HSE06 ΔSCF on r2SCAN+rVV10 geometries predicts that a surface Zr atom (bonded to 5 O, and to O of the adsorbate; 1.2 Å below the adsorbate-free surface's top heavy atom) beside intact adsorbed CF3COOH on (1̄11)-oriented monoclinic ZrO₂ after surface hydroxylation (4.5 × 10¹⁴ OH/cm² in bridging sites) (coverage 0.75 per nm²) (remark: its lab check passed, but had no case like this; at best metastable, as a reacted form is lower; a bond of the surface opens; less sure for a transition metal in a compound) has a core-level Zr 3d5/2 binding-energy shift (relative to the substrate's own line) of 0.36 eV.
r2SCAN ΔSCF on r2SCAN+rVV10 geometries predicts that a Zr atom (in a molecule with no bond to the surface; bonded to 3 N and 5 C) of intact adsorbed ZrCp(NMe2)3 on OH-terminated α-cristobalite SiO₂(101) bearing 4.9 single Si–OH groups per square nanometer (coverage 0.61 per nm²) (remark: not checked against measurements; at best metastable, as a reacted form is lower; less sure for a transition metal in a compound) has a core-level Zr 3d5/2 binding-energy shift (relative to Zr bonded to 3 N and 5 C in gaseous ZrCp(NMe2)3) of 0.74 eV, an initial-state part of the Zr 3d5/2 shift (relative to Zr bonded to 3 N and 5 C in gaseous ZrCp(NMe2)3) of 1.27 eV and a final-state (screening) part of the Zr 3d5/2 shift (relative to Zr bonded to 3 N and 5 C in gaseous ZrCp(NMe2)3) of -0.53 eV.